Calculated properties

the step Si2H6* + Br* -> SiH3SiH2* + HBr* on Si-terminated tetragonal WSi2(112) at 6.4 Br per nm² precoverage (A = 1.24 nm²) was studied in optB88-vdW//rev-vdW-DF2 (remark: the same calculation in rev-vdW-DF2 missed its lab check on clean surfaces' barriers; the layer has a lower arrangement that the search missed; the surface itself rearranges; the layer rearranges into a higher form than its reference, and a lower one may exist), where its coverage-induced shift of the transition-state energy from its clean-surface value, both relative to the gas phase equals 1.45 eV.
the reaction NH3* → NH2* + H* on Rh(111) precovered with 2.5 Me-amd per nm² (1.57 nm² cell, Me-amd: N,N'-dimethylacetamidinate) was studied in r2SCAN+rVV10//rev-vdW-DF2 (remark: the same calculation in rev-vdW-DF2 missed its lab check on clean surfaces' barriers; the slab's lower magnetic state isn't used; the clean surface's cell may differ in width), where its coverage-induced shift of the transition-state energy from its clean-surface value, both relative to the gas phase equals 0.22 eV.
Within RPBE//rev-vdW-DF2, the reaction Ru(chd)(CO)3* → Ru(cyclo[CH2CHCHCHCHCH])(CO)3* + H* on Al-terminated RuAl(100) precovered with 6.2 CH3 per nm² (1.61 nm² cell, chd: 1,3-cyclohexadiene) (remark: the barrier may be too high, as the path starts above the reactants' lowest state; it binds differently on the clean surface) is found to have a coverage-induced shift of the transition-state energy from its clean-surface value, both relative to the gas phase of 3.96 eV.
SiH2Cl2* → SiH2Cl* + Cl*, Co/Si-terminated CoSi(100), 2.6 acac nm⁻² precoverage (1.56 nm² cell, acac: acetylacetonate) was studied in optB88-vdW//rev-vdW-DF2 (remark: the same calculation in rev-vdW-DF2 missed its lab check on clean surfaces' barriers; the barrier may be too low, as DFT didn't follow the whole path; it binds differently on the clean surface; the clean surface's cell may differ in width), where its coverage-induced shift of the transition-state energy from its clean-surface value, both relative to the gas phase equals 1.65 eV.
Within RPBE//rev-vdW-DF2, the reaction SiH2I2* → SiH2I* + I* on Si-terminated NiSi2(111) precovered with 15.6 Ni per nm² (1.15 nm² cell) (remark: it binds differently on the clean surface) is found to have a coverage-induced shift of the transition-state energy from its clean-surface value, both relative to the gas phase of -1.90 eV.
Within RPBE//rev-vdW-DF2, Si2Cl6* → SiCl2SiCl3* + Cl* on the Si-terminated tetragonal MoSi2(112) surface with 8.1 CO/nm² preadsorbed (A = 1.24 nm²) (remark: the layer has a lower arrangement that the search missed; the surface itself rearranges; the layer rearranges into a lower form than its reference; may include a further rebuilding of the surface; only an estimate, as no saddle converged; the clean surface's value is doubtful; it binds differently on the clean surface) is found to have a coverage-induced shift of the transition-state energy from its clean-surface value, both relative to the gas phase of 0.72 eV.
Within RPBE//rev-vdW-DF2, the reaction Ru(CH2CHCHCH2)(PhEt)* → Ru(CH2CHCCH2)(PhEt)* + H* on Ru(10-15) precovered with 5.9 NH per nm² (1.69 nm² cell, PhEt: ethylbenzene) (remark: the layer rearranges into a higher form than its reference, and a lower one may exist; the search may have missed a lower arrangement of the layer; it binds differently on the clean surface) is found to have a coverage-induced shift of the transition-state energy from its clean-surface value, both relative to the gas phase of 2.96 eV.
Within optB88-vdW//rev-vdW-DF2, Cl loss from SiH3Cl* to give SiH3* and Cl* on the Si-terminated (110) facet of Mo3Si already carrying 7.4 Br adatoms per nm² (A = 1.35 nm²) (remark: the same calculation in rev-vdW-DF2 missed its lab check on clean surfaces' barriers; the layer rearranges into a higher form than its reference, and a lower one may exist; it binds differently on the clean surface) is found to have a coverage-induced shift of the transition-state energy from its clean-surface value, both relative to the gas phase of 2.29 eV.
Within r2SCAN+rVV10//rev-vdW-DF2, the reaction SiF4* → SiF3* + F* on Si-terminated MnP-type RhSi(011) (axes b < a < c) precovered with 15.2 Si per nm² (A = 1.58 nm²) (remark: the same calculation in rev-vdW-DF2 missed its lab check on clean surfaces' barriers; it binds differently on the clean surface) is found to have a coverage-induced shift of the transition-state energy from its clean-surface value, both relative to the gas phase of 0.18 eV.
the decomposition of Al(CH3)3* to Al(CH3)2* + CH3* on Cl-covered Al/Ir-terminated IrAl(110) at 7.8 Cl/nm² (A = 1.02 nm²) was studied in rev-vdW-DF2 (remark: this method missed its lab check on clean surfaces' barriers; the layer rearranges into a higher form than its reference, and a lower one may exist; the clean surface was searched harder than the layer; only an estimate, as no saddle converged; it binds differently on the clean surface; the clean surface's value is doubtful), where its coverage-induced shift of the transition-state energy from its clean-surface value, both relative to the gas phase equals 1.30 eV.
Within RPBE//rev-vdW-DF2, the dissociation of adsorbed Co(CO)3(NO) into adsorbed Co(CO)2(NO) and CO on Si-terminated CoSi2(111) with 5.4 preadsorbed I atoms per nm² (A = 1.12 nm²) (remark: DFT didn't follow the whole path; the clean surface's value is doubtful; it binds differently on the clean surface) is found to have a coverage-induced shift of the transition-state energy from its clean-surface value, both relative to the gas phase of 1.48 eV.
the reaction AlI3* → AlI2* + I* on Al-terminated θ-CuAl2(001) precovered with 8.2 Cl per nm² (1.46 nm² cell) was studied in rev-vdW-DF2 (remark: this method missed its lab check on clean surfaces' barriers; the surface itself rearranges; the layer rearranges into a higher form than its reference, and a lower one may exist; it binds differently on the clean surface; the clean surface's value is doubtful), where its coverage-induced shift of the transition-state energy from its clean-surface value, both relative to the gas phase equals 1.97 eV.
Within r2SCAN+rVV10//rev-vdW-DF2, the reaction SiH3CH3* → CH3* + SiH3* on Ni/Si-terminated NiSi(111) precovered with 1.9 dmap per nm² (1.54 nm² cell, dmap: 1-dimethylamino-2-propoxide) (remark: the same calculation in rev-vdW-DF2 missed its lab check on clean surfaces' barriers; the layer has a lower arrangement that the search missed; a lower path, on which other bonds change too, may exist; the clean surface was searched harder than the layer; the clean surface's cell may differ in width) is found to have a coverage-induced shift of the transition-state energy from its clean-surface value, both relative to the gas phase of 0.48 eV.
Within optB88-vdW//rev-vdW-DF2, the reaction Zn(C2H5)2* → Zn(C2H5)* + C2H5* on Ir(111) precovered with 2.5 Me-amd per nm² (1.61 nm² cell, Me-amd: N,N'-dimethylacetamidinate) (remark: the same calculation in rev-vdW-DF2 missed its lab check on clean surfaces' barriers; the saddle is mainly another motion than the bond's breaking; the clean surface's cell may differ in width) is found to have a coverage-induced shift of the transition-state energy from its clean-surface value, both relative to the gas phase of 0.57 eV.
the reaction Mo(acac)3* → Mo(CH3C(O)CC(CH3)O)(acac)2* + H* on Mo(110) precovered with 14.3 Al per nm² (1.75 nm² cell, acac: acetylacetonate) was studied in rev-vdW-DF2 (remark: this method missed its lab check on clean surfaces' barriers; the clean surface was searched harder than the layer; it binds differently on the clean surface), where its coverage-induced shift of the transition-state energy from its clean-surface value, both relative to the gas phase equals 5.24 eV.
Within RPBE//rev-vdW-DF2, the reaction Ni(CH2CHCH2)2* → Ni(CH2CHCH2)(CH2CCH2)* + H* on Ni-terminated δ-Ni2Si(100) (axes b < a < c) precovered with 8.6 SiCl per nm² (1.05 nm² cell) (remark: the layer has a lower arrangement that the search missed; the surface itself rearranges; the layer rearranges into a higher form than its reference, and a lower one may exist; the barrier may be too low, as DFT didn't follow the whole path; the clean surface was searched harder than the layer; it binds differently on the clean surface) is found to have a coverage-induced shift of the transition-state energy from its clean-surface value, both relative to the gas phase of 6.66 eV.